First-principles data

RuSiY (P4/nmm, tetragonal), (100) face, slab thickness = 18.7 Å by HISS -> computed bandgap 0.0 eV